First-principles data

ScCrC2 (scandium chromium carbide) [P6_3/mmc] / r2SCAN+rVV10 / density: 4.86 g/cm³ / energy above competing phases: -8 meV/atom / cohesive energy: 6.26 eV/atom / states at Fermi level: 0.36 per eV per atom
SrSn2Se4 [Ama2] / r2SCAN / density: 4.98 g/cm³ / energy above competing phases: 22 meV/atom / cohesive energy: 3.60 eV/atom [measured: SrSn2Se4 (orthorhombic): density = 5.245 g/cm³ (calculated from X-ray cell)]
Li2SnSiS4 [Cm] / PBEsol / density: 3.04 g/cm³
Zr2HgN (zirconium mercury nitride) [P6_3/mmc] / r2SCAN / density: 9.53 g/cm³ / energy above competing phases: -35 meV/atom / cohesive energy: 5.30 eV/atom / states at Fermi level: 0.34 per eV per atom
Rb2Sn2O3 (rubidium tin oxide) [R-3m] / r2SCAN+rVV10 / density: 4.78 g/cm³ / energy above competing phases: -53 meV/atom / cohesive energy: 4.07 eV/atom
Bi2NiMnO6 (bismuth nickel manganese oxide) [R3] / r2SCAN+U / density: 8.80 g/cm³ / energy above competing phases: 17 meV/atom
MgTi5N6 (magnesium titanium nitride) [C2/m] / r2SCAN / density: 5.07 g/cm³ / energy above competing phases: -8 meV/atom / cohesive energy: 6.32 eV/atom / states at Fermi level: 0.34 per eV per atom
Zr3AuN (zirconium gold nitride) [I4/mcm] / r2SCAN+rVV10 / density: 9.25 g/cm³ / energy above competing phases: 67 meV/atom / cohesive energy: 6.42 eV/atom / states at Fermi level: 0.67 per eV per atom
As2Te3O11 [P-1] / r2SCAN+D4 / density: 5.02 g/cm³ / energy above competing phases: -14 meV/atom
BiThO3(IO3) [P21/c] / r2SCAN+D4 / density: 8.31 g/cm³ / energy above competing phases: 14 meV/atom
YSiB [Pmmm] / r2SCAN / density: 4.64 g/cm³ / cohesive energy: 5.66 eV/atom / states at Fermi level: 0.204 per eV per atom
Be(N3)Cl [Pmma] / r2SCAN+rVV10 / density: 2.04 g/cm³ / energy above competing phases: 301 meV/atom / cohesive energy: 4.36 eV/atom
Pd5Hg3 intermetallic [Cmmm] / r2SCAN+rVV10 / density: 14.22 g/cm³ / cohesive energy: 3.30 eV/atom / states at Fermi level: 0.29 per eV per atom
VFe2 intermetallic [I4/mmm] / r2SCAN / density: 7.33 g/cm³ / energy above competing phases: -27 meV/atom / cohesive energy: 4.79 eV/atom / states at Fermi level: 0.41 per eV per atom
Sc4Ru7Ge6 (scandium ruthenium germanide) [Im-3m] / r2SCAN / density: 8.24 g/cm³ / energy above competing phases: 12 meV/atom / cohesive energy: 5.56 eV/atom / states at Fermi level: 0.67 per eV per atom
YFe2SiC [Cmcm] / r2SCAN / density: 5.89 g/cm³ / energy above competing phases: -16 meV/atom / cohesive energy: 5.59 eV/atom / states at Fermi level: 0.35 per eV per atom
Mg2BC [P6_3/mmc] / r2SCAN / density: 2.56 g/cm³ / energy above competing phases: 213 meV/atom / cohesive energy: 4.24 eV/atom / states at Fermi level: 0.25 per eV per atom
Cs2PoS2 [Immm] / r2SCAN / density: 5.05 g/cm³ / energy above competing phases: -47 meV/atom / cohesive energy: 2.88 eV/atom
InTi4N3 (indium titanium nitride) [P-6m2] / r2SCAN / density: 6.12 g/cm³ / energy above competing phases: 7 meV/atom / cohesive energy: 6.02 eV/atom / states at Fermi level: 0.21 per eV per atom
Na3Li9As4 (sodium lithium arsenide) [Pm-3m] / r2SCAN / density: 2.83 g/cm³ / energy above competing phases: 28 meV/atom / cohesive energy: 2.53 eV/atom
Y2Zr3O9 [P1] / r2SCAN / density: 5.64 g/cm³ / energy above competing phases: 48 meV/atom / cohesive energy: 7.41 eV/atom
Ga2GeSb2Te5 [P-3m1] / r2SCAN+rVV10 / density: 5.85 g/cm³ / energy above competing phases: 16 meV/atom / cohesive energy: 3.04 eV/atom / states at Fermi level: 0.00 per eV per atom
CaSnTe2 (calcium tin telluride) [R-3m] / r2SCAN+rVV10 / density: 5.29 g/cm³ / energy above competing phases: 51 meV/atom / cohesive energy: 3.70 eV/atom
Ca2MgIn3 [P3m1] / PBEsol / density: 4.71 g/cm³ / states at Fermi level: 0.56 per eV per atom
CaZnSi (calcium zinc silicide) [P6_3/mmc] / r2SCAN / density: 3.51 g/cm³ / energy above competing phases: -55 meV/atom / cohesive energy: 3.27 eV/atom / states at Fermi level: 0.14 per eV per atom
Pt6ZnGa intermetallic [Fm-3m] / r2SCAN / density: 18.14 g/cm³ / energy above competing phases: 7 meV/atom / states at Fermi level: 0.76 per eV per atom
Li3Ga intermetallic [P6_3/mmc] / r2SCAN / density: 2.28 g/cm³ / energy above competing phases: 60 meV/atom / cohesive energy: 2.08 eV/atom / states at Fermi level: 0.42 per eV per atom
SrPd2Tl3 intermetallic [P6/mmm] / r2SCAN / density: 10.29 g/cm³ / energy above competing phases: 123 meV/atom / cohesive energy: 2.99 eV/atom / states at Fermi level: 0.54 per eV per atom
SrPd3Cu2 intermetallic [P6/mmm] / PBEsol / density: 8.68 g/cm³ / states at Fermi level: 0.41 per eV per atom
Y2O2(O2) [P21/c] / r2SCAN+rVV10 / density: 5.21 g/cm³ / cohesive energy: 6.62 eV/atom
Ge5Te4Br2 [Cm] / optB86b-vdW / density: 5.41 g/cm³ / energy above competing phases: 31 meV/atom
BeInGaSe4 (beryllium indium gallium selenide) [I-4] / r2SCAN / density: 5.02 g/cm³ / energy above competing phases: 2 meV/atom / cohesive energy: 3.51 eV/atom